First-principles data

Cs2CdZrO4 in No. 82 was studied in DFT-HSE06 (remark: without LO-TO splitting), where its ω_max(Γ) equals 756 1/cm.